DFT results

Ru(C6H6)(chd) adsorbed on Ru(0001) precovered with 10.1 H per nm², 1.59 nm² cell, chd: 1,3-cyclohexadiene
functional: rev-vdW-DF2
remark: the search may have missed a lower arrangement of the layer
smallest bond length between C of the adsorbate and Ru of the surface: 2.31 Å
r_max(Ru–C), adsorbate-internal bonds: 2.29 Å
largest C-C bond length inside the adsorbate: 1.54 Å